- hydroxylated (-111) surface of monoclinic HfO2 (2.3 terminal OH/nm², 2.3 bridging OH/nm², 2.3 H2O/nm²), surface O atom (bonded to 2 H and Hf; donating an H bond to Cl; 0.2 Å above the adsorbate-free surface's top heavy atom; one of 2 alike) beside reacted SiCl4 (split into Cl3Si (on Hf and O) and Cl (with no bond to the surface)), coverage 0.76 per nm²: r2SCAN+rVV10 (remark: other products may be lower) distance from O to its nearest bonded H neighbour 0.97 angstrom, maximum O–H bond length 1.02 angstrom, O-Hf bond distance 2.22 angstrom, H···Cl hydrogen-bond length (as donor) 1.87 angstrom
- hydroxylated MgO(111), with 13.1 bridging OH per nm², surface O atom (bonded to 2 H and 3 Mg; donating an H bond to Br, donating 2 H bonds to O; 0.2 Å above the adsorbate-free surface's top heavy atom) beside reacted HBr (split into Br (with no bond to the surface) and H (on O)), coverage 1.09 per nm²: r2SCAN+rVV10 (remark: other products may be lower) distance from O to its nearest bonded H neighbour 0.98 angstrom, maximum O–H bond length 1.03 angstrom, distance from O to its nearest bonded Mg neighbour 2.18 angstrom, maximum O–Mg bond length 2.37 angstrom, d_min(H···O) as H-bond donor 2.12 angstrom, H···Br hydrogen-bond length (as donor) 1.99 angstrom